Calculated properties

We ran PET-OMAD-S (machine-learned potential) on intermetallic YHfAu4 (P4/mmm) and found that its second-order elastic constant C44 is 54.47 GPa and its ν_VRH is 0.346.

When ScYCTe (P-6m2) is calculated with PET-OMAD-S (machine-learned potential), the second-order elastic constant C44 is 75.86 GPa, the ν_VRH is 0.223, the longitudinal sound velocity vl (polycrystalline) is 5.612 km s⁻¹, the aggregate shear-wave velocity VS is 3.350 km s⁻¹ and the θD from elastic constants is 409.5 K.